| compound | space group | system | functional | remark | result |
|---|---|---|---|---|---|
| rutile TiO2 | P4_2/mnm | magnesium interstitial, under the most favorable growth conditions for the defect | r2SCAN with HSE06 band edges | further charges may be stable | formation energy (charge +2, Fermi level at VBM) -4.31 eV; formation energy (charge +1, Fermi level at VBM) -1.06 eV |
| anti-CdCl2-type Cs2O | - | fluorine substituting for oxygen, under the most favorable growth conditions for the defect | r2SCAN+rVV10 with HSE06 band edges | - | formation energy (charge +1, Fermi level at VBM) -1.68 eV; formation energy (charge 0, Fermi level at VBM) 0.53 eV |